Formula & Space group & System & Theory & Remark & Dissolution energy of Co with bulk Co and N$_2$ as reference states [eV] \\
\hline
NTa & P-6m2, hexagonal & Co-for-N substitution & RPBE on r²SCAN geometries & not checked against measurements & 7.21 \\